Simulation summary

- IrCoMnSi in F-43m: DFT (r2SCAN) (remark: metallic, and in good metals electrons carry most of the heat) bulk/shear modulus ratio 2.52, longitudinal speed of sound 5.73 km/s, shear sound velocity 2.92 km/s, average sound velocity 3.27 km/s, T<sub>D</sub> 421 K, κ<sub>min</sub> 1.2 W m⁻¹ K⁻¹
- Sr2Pd4AgGe3 in P-4m2: DFT (r2SCAN) width of the photon-energy range with hyperbolic dispersion 0.00 eV, ⟨ε<sub>2</sub>^inter⟩ (800–2500 nm) 33